First-principles data

Task: estimate the r2SCAN+rVV10 result for ordered GeS0.5Se0.5 (Pmn21, No. 31) (+1.6% biaxial strain in the (010) plane, other dimensions held).
Answer: mean NN distance 2.487 angstrom, d_min(S–first shell) 2.420 angstrom and longest S–neighbour distance in the first coordination sphere 2.468 angstrom

Q: What does HSE06 give for Al3Ga (Pm-3m)?
A: The atomic volume is 16.6 Å^3/atom.

Q: What does PBEsol give for La2P (I4/mmm, No. 139) (-2.25% biaxial strain in the (001) plane)?
A: The density of states within about 0.2 eV of the Fermi energy is 1.202 states/eV per atom, the strain energy is 11.09 meV per atom and the mean in-plane stress (negative in compression) is -3.116 GPa.

Task: estimate the r2SCAN result for Yb4SiSe3 (Cmmm).
Answer: volumetric mass density 8.024 g/cc and mean NN distance 2.892 angstrom